Simulation summary

Compound, Symmetry, Case, Theory, Remark, Result
bulk GaP (F-43m) in which 3.12% of the gallium sites are occupied by silicon (impurity density 7.7×10²⁰ cm⁻³), -, "non-SOC calculation, ordered array of neutral impurities, host at its undoped r2SCAN lattice constants", LAK on r2SCAN geometries, not checked against measurements; the sampled k-points may miss some valleys, Fermi level above the conduction band edge 0.202 eV
hexagonal WC (tungsten carbide), P-6m2, "Ga diffusion by exchange with a vacancy, substitutional on the W site, paired with V_W", optB86b-vdW on r2SCAN geometries, the same calculation in r2SCAN missed its lab check, activation energy of diffusion at a fixed vacancy concentration 2.65 eV
amorphous Ga-Zn oxide (Ga:Zn = 2:1), -, "O atom (bonded to 2 Ga and 1 Zn; to 3 Ga and 1 Zn without the defect; 2.32 Å from the defect) at an O vacancy holding one H (charge -1; as H on metal; the missing O was bonded to 3 Ga; nearest metals Ga at 1.2 Å, Ga at 1.8 Å, Ga at 2.8 Å, Ga at 2.9 Å and Zn at 3.5 Å)", r2SCAN, "not checked against measurements; a learned potential made the glass; metals trap two of the electrons; without the cell's charged background, about 0.2 eV higher per unit of positive charge; with the core hole its sign may differ", initial-state O 1s binding-energy shift (relative to its element's mean in the defect-free film) 0.10 eV; initial-state O 1s binding-energy shift (relative to the same atom without the defect) 0.08 eV
interstitial chlorine near the interface between Si4O5N2 and Si(001), -, "0.1 Å on the Si side of interface 2, coordinated by 1 Si at charge +1 and by 1 Si at charge -1", TASK, one site in one model; shallow levels aren't counted; includes a wider rearrangement of the stack; the defect moves or rebonds away from this site, stable charge with the Fermi level at the VBM of Si 1 e; stable charge with the Fermi level at the CBM of Si -1 e
Au, Fm-3m, "Cd migration by the vacancy mechanism, on Au's site, paired with a vacancy of Au", PBEsol on r2SCAN geometries, the same calculation in r2SCAN missed its lab check on differences between solutes, activation energy of diffusion with equilibrium vacancies 1.28 eV; activation energy of diffusion at a fixed vacancy concentration 0.62 eV
adsorbate-free zinc-blende ZnS(110) surface, -, "etch step *Zn + *SH + HCl(g) → *Zn-Cl + H2S(g) (HCl turning SH into H2S; once the site has reacted with 1 HCl), cell area 1.22 nm²", r2SCAN+rVV10, not checked against measurements; other bonds change too, "reaction energy (from the separated reactants to the separated products, at the best site found) -0.13 eV"
bare hexagonal La2O3(0001) surface, -, "surface O atom (bonded to O and 3 La; 1.4 Å below the adsorbate-free surface's top heavy atom) beside reacted ClF3 (split into ClF (on La) and 2 × F (on La)), surface coverage 0.83 nm⁻²", r2SCAN ΔSCF on r2SCAN+rVV10 geometries, "its lab check passed, but had no case like this; other products may be lower; a little less sure, as it converged slowly", "core-level O 1s binding energy (from the vacuum level of the adsorbate-free surface, calibrated to one measured line) 536.15 eV"
amorphous ternary oxide containing indium and zinc in a mole ratio of 1 to 3, -, "O atom (bonded to 2 In and 1 Zn; 2.91 Å from the defect) at an O vacancy with one H 3.2 Å away (charge -1; as H on metal; the missing O was bonded to 4 Zn; the metals nearest to the vacant site are Zn at 1.5 Å, Zn at 1.6 Å, Zn at 2.0 Å, Zn at 2.7 Å and Zn at 3.2 Å)", r2SCAN, "not checked against measurements; a learned potential made the glass; it may ionize in a larger cell; metals trap two of the electrons, and in HSE06 such forms are almost never as stable as charge +1; without the cell's charged background, about 0.2 eV higher per unit of positive charge; with the core hole its sign may differ", initial-state O 1s binding-energy shift (relative to its element's mean in the defect-free film) -0.12 eV; initial-state O 1s binding-energy shift (relative to the same atom without the defect) 0.10 eV
an O vacancy near the interface of amorphous Al2O3 on monolayer MoS2, -, "1.5 Å into the amorphous Al2O3 from interface 1, at a site bonded to 3 Al", HSE06+D3(BJ), one site in one model; one charge is only metastable; includes a wider rearrangement of the stack; not converged with the cell's size; a lower structure may be missing; this method missed its lab check, transition level above valence band of monolayer MoS2 (+2/0) 2.86 eV; transition level below conduction band of monolayer MoS2 (+2/0) -0.74 eV; transition level above valence band of amorphous Al2O3 (+2/0) 3.47 eV; transition level below conduction band of amorphous Al2O3 (+2/0) 1.97 eV
α-cristobalite SiO2(101) with 4.9 single silanols per nm², -, "band of the torsion of OH bonded to Si (the lower in wavenumber of 2 such; one mode per cell) at the reacting site after the step O-SiMe3* + SiH2(NEt2)2 → O-SiH2(NEt2)* + SiMe3(NEt2) (earlier: SiMe3(NMe2) binds at O-H and loses NMe2 as HNMe2), 1.6 nm² cell", PBEsol, not checked against measurements; the product may have lower forms, "infrared intensity (per cell, field normal to the surface) 1.5 km/mol"
a-InGaZnO4 at a low density of 5.24 g/cm³, -, "Zn atom (neighbours O at 1.97, 1.99 and 1.99 Å; nearest metal Ga at 2.89 Å; 1.75 Å from the defect) at an O vacancy with one H 2.5 Å away (charge 0; as H on metal; the missing O was bonded to 1 Ga and 2 Zn; the metals nearest to the vacant site are Ga at 1.7 Å, Zn at 1.8 Å, Zn at 2.2 Å, Ga at 3.5 Å and Zn at 3.6 Å)", r2SCAN, not checked against measurements; a learned potential made the glass; the isotropic part lacks core polarization; this form is never the stable one in HSE06, isotropic ⁶⁷Zn hyperfine coupling 286 MHz; principal ⁶⁷Zn hyperfine value (smallest in size) 276 MHz; principal ⁶⁷Zn hyperfine value (middle in size) 278 MHz; principal ⁶⁷Zn hyperfine value (largest in size) 305 MHz
Mo(110) (clean surface), -, "Si atom (bonded to 2 Cl, and to 3 Mo of the surface) of intact adsorbed SiCl2, surface coverage 0.89 nm⁻²", r2SCAN ΔSCF on r2SCAN+rVV10 geometries, "not checked against measurements; at best metastable, as a reacted form is lower", "core-level Si 2p3/2 binding-energy shift (relative to Si bonded to 2 Cl in gaseous SiCl2, after adding the adsorbate-free surface's work function) -4.55 eV; initial-state part of the Si 2p3/2 shift (relative to Si bonded to 2 Cl in gaseous SiCl2, after adding the adsorbate-free surface's work function) -0.59 eV; final-state (screening) part of the Si 2p3/2 shift (relative to Si bonded to 2 Cl in gaseous SiCl2, after adding the adsorbate-free surface's work function) -3.96 eV"